Computed values

orthorhombic Y5Sb4Te in Immm | r2SCAN | density ρ: 5.90 g cm⁻³ | energy above the lowest-energy combination of other phases: 4 meV/atom | E_coh: 4.77 eV atom⁻¹ | electronic density of states at the Fermi level N(EF): 0.21 per eV per atom
Cu2CdGeSe2S2 in Pmn21, (010) surface | r2SCAN | IP: 5.20 eV